First-principles data

orthorhombic UNiSi in Pnma was studied in r2SCAN meta-GGA, where its states at the Fermi level equals 0.67 per eV per atom.

Within r2SCAN meta-GGA, tetragonal Ni4Pd5 in I4/mmm is found to have a states at the Fermi level of 0.61 per eV per atom.

monoclinic Ba2Ni in C2/m was studied in r2SCAN+rVV10, where its states at the Fermi level equals 0.80 per eV per atom.

trigonal Fe7ZnAl4 in P-3m1 was studied in r2SCAN meta-GGA, where its states at the Fermi level equals 0.45 per eV per atom.

Within r2SCAN meta-GGA, tetragonal Fe3RhAl4 in P4/mmm is found to have a states at the Fermi level of 0.26 per eV per atom.

rhombohedral Ba2MgPd in R3m was studied in r2SCAN+rVV10, where its states at the Fermi level equals 0.46 per eV per atom.

Hf5TiFe4 in P4/mmm was studied in r2SCAN meta-GGA, where its states at the Fermi level equals 0.39 per eV per atom.

Within r2SCAN meta-GGA, CuCr4RhSe8 in F-43m is found to have a states at the Fermi level of 0.29 per eV per atom.

Within r2SCAN+rVV10, monoclinic Sr4IrCl3 in P2/c is found to have a states at the Fermi level of 0.12 per eV per atom.

monoclinic Sr3GaBi in C2/m was studied in r2SCAN+rVV10, where its states at the Fermi level equals 0.25 per eV per atom.

Within r2SCAN meta-GGA, tetragonal YFeC in P4_2/mmc is found to have a states at the Fermi level of 0.42 per eV per atom.

Within r2SCAN meta-GGA, tetragonal Hf2FeCoIr2In2 in P-4m2 is found to have a states at the Fermi level of 0.30 per eV per atom.